Simulation summary

TiVW2N2 (100) surface [Imm2, no. 44], thickness t = 6.3 Å | r2SCAN+rVV10 | average DOS within approximately ±0.2 eV of the Fermi level 0.643 states/eV per atom
MnP-type ZrTe [Pnma, no. 62] | DFT-PBE | calculated bandgap 0.0 eV
W3MoS5TeSe2 [Pm] | SevenNet-0 (machine-learned potential) (remark: doubtful: it includes the strain energy of another functional's geometry) | excess enthalpy over a mechanical mixture of Pm W3MoS5Se3 and Pm W3MoS5Te3 2.771 meV atom⁻¹
Mg2CdZnO4 [P4/mmm], P substituting for O (next to 2 Cd and 4 Mg), 1 in 16 | DFT (r2SCAN) | substitution energy 7.1 eV
CaCrO4 (110) surface [I4_1/amd, no. 141], thickness t = 7.8 Å | B3LYP (remark: doubtful) | calculated min. direct gap 3.871 eV
A15 Ti3Ir, neutral Ti_Ir, Ti-rich environment, 32 atoms per supercell | PET-MAD-S 1.6 (machine-learned potential) | defect formation energy 0.6 eV
Pd2TeS3 (001) surface [P2_1, no. 4], thickness t = 18.6 Å | DFT-PBE | calculated bandgap 0.0 eV
InGa2Al3N6 [Cm, no. 8], neutral V_Ga (site 2 of 2), 36-atom host supercell, chemical potentials taken from the elemental phases | PW91 (remark: doubtful: it includes the strain energy of another functional's geometry) | defect formation energy 7.1 eV
Lu2IrAgBi2 [R3m], Ru substituting for Ir, 1 in 4 | SCAN (remark: doubtful: it includes the strain energy of another functional's geometry) | substitution energy 0.9 eV
D022 TiAl3 (100) surface, thickness t = 7.6 Å | DFT-PBE (remark: doubtful: it includes the strain energy of another functional's geometry) | surface energy per unit area 1.8 J m⁻²
NbSTe [R3m, no. 160] | vdW-DF-C09 | average DOS within approximately ±0.2 eV of the Fermi level 0.822 states/eV per atom | ⟨vF⟩ 3.266 10⁵ m/s
NiGe, (100) film, about 8 Å thick, with Al for the outermost Ge | optB86b-vdW | average DOS within approximately ±0.2 eV of the Fermi level 0.549 states/eV per atom
GeO2, (0001) film, about 10 Å thick, with Se for the outermost O | hybrid DFT (HSE06) (remark: doubtful: the step to a band edge, which was taken from another method's bands, may not hold here) | calculated bandgap 0.3 eV
Ga3AlO6 [R3, no. 146], neutral V_O (site 1 of 2), 40-atom host supercell, chemical potentials taken from the elemental phases | SevenNet-0 (machine-learned potential) | defect formation energy 5.4 eV
ilmenite ZnSnO3 | MACE-MPA-0+D3(BJ) (machine-learned potential) | enthalpy of formation -1.7 eV atom⁻¹
BiSbS3 [R3m, no. 160], atomically thin sheet, N = 2 layers | DFT (LDA) | cleavage energy Ecl 0.3 J m⁻²
Mn (111) surface [Fm-3m, no. 225], thickness t = 10.1 Å | DFT-PBEsol (remark: doubtful: it includes the strain energy of another functional's geometry) | surface energy per unit area 3.0 J m⁻²
perovskite MgGeO3 [Pnma] | DFT-PBEsol | enthalpy of formation -2.1 eV atom⁻¹; vs lab value: MgGeO3 (phase not stated): formation enthalpy -1208.3 kJ/mol (298 K)
Cu7Zn [P2/m, no. 10], Fe_Cu (site 1 of 5), sublattice concentration 1/28 | DFT-PBEsol | substitution energy 0.7 eV
Li4In2AlAs [C2/m] | DFT-PBEsol | volume per atom 17 A^3/atom
GeSi5 [Imm2, no. 44] | PET-OMat-S (machine-learned potential) | volume per atom 21 A^3/atom
GeSiO4 [Cmmm] | DFT (r2SCAN) (remark: doubtful: it includes the strain energy of another functional's geometry) | enthalpy of formation -2.4 eV atom⁻¹
ZrSSe [P3m1], sheet, 2 layers | SCAN (remark: doubtful) | EA 5.2 eV
Si5Ge2C [P-42m, no. 111] | DFT-PBEsol | speed of sound (longitudinal, polycrystalline) 7.399 km/s | isotropic aggregate VS 4.343 km/s | θD^el 550.4 K